Calculated properties

According to HSE06, PbSi4C (Imm2) has a wavenumber of the lowest-lying optical phonon at the Brillouin zone centre (negative if imaginary) of 64.75 1/cm.

At the PBEsol level, NaAg$_{4}$Cl$_{5}$ (I4/mmm) shows a wavenumber of the lowest-lying optical phonon at the Brillouin zone centre (negative if imaginary) of 20.70 1/cm, an average electronic part of the relative permittivity of 4.840, an isotropically averaged refractive index n(λ → ∞) of 2.200 and an extraordinary minus ordinary refractive index of -0.029.